Simulation summary

CsKInBi [#160] (at 1.5 GPa) was studied in LAK, where its calculated smallest valence-to-conduction band gap at the same k-point equals 0.857 eV.

Within PBEsol, ordered ZnSe0.5Te0.5 [#8] is found to have a bulk modulus of 56 GPa.